Computed values

DFT (PBEsol) run on Ba2TaZrO6 [P4/mmm], neutral O vacancy (next to 2 Zr), 30-atom cell finished: mean outward shift of the defect site's first shell of neighbours = -0.021 Å, largest shift of a host atom = 0.127 Å
DFT (PBE) run on kesterite-type Cu2ZnSnSe4, neutral V_Cu (site 2 of 2), 32-atom cell finished: mean outward shift of the defect site's first shell of neighbours = -0.078 Å, largest shift of a host atom = 0.082 Å
rev-vdW-DF2 run on WMoSeTe3 [P3m1], neutral V_Se, 24-atom cell finished: mean outward shift of the defect site's first shell of neighbours = -0.025 Å, largest shift of a host atom = 0.035 Å
DFT (PBE) run on PtMn [P4/mmm], neutral Pt_Mn, 32-atom cell finished: mean outward shift of the defect site's first shell of neighbours = 0.020 Å, largest shift of a host atom = 0.043 Å